DFT results

We ran DFT-r2SCAN on TaN (P-6m2) (WC-type structure, in uniaxial strain normal to (11-20), lateral lattice held) and found that its Ta-N bond length (most elongated bond of this type) under a tensile strain of 15% is 2.381 angstrom, its Ta-N bond length (most elongated bond of this type) under a tensile strain of 18% is 2.416 angstrom, its Ta-N bond length (most elongated bond of this type) under a tensile strain of 21% is 2.451 angstrom, its Ta-N bond length (most elongated bond of this type) under a tensile strain of 24% is 2.488 angstrom, its Ta-N bond length (most elongated bond of this type) under a tensile strain of 27% is 2.526 angstrom and its Ta-N bond length (most elongated bond of this type) under a tensile strain of 30% is 2.564 angstrom.